With HSE06 on r2SCAN geometries, we obtain for a Zn atom (bonded to 5 O at 1.96 to 2.12 Å) in amorphous indium gallium zinc oxide with an atomic ratio of In:Ga:Zn = 1:1:4 (quenched sample no. 1, free of defects) (remark: such values missed their lab check; a learned potential made the glass) a nuclear quadrupole coupling constant C_Q of ⁶⁷Zn of -21.0 MHz.